Formula, Symmetry, System, Functional, B0 [GPa]
Sc3CoIn2, P4/mmm, -, MACE-MPA-0 (machine-learned potential), 75
trigonal RbNiO6I, P312, same cell size and shape as KNiO6I, LDA+U, 93